Calculated properties

Zn3Al2S5Se (R3), -1.5% (0001) biaxial strain by PBEsol => volume 20 Å³/atom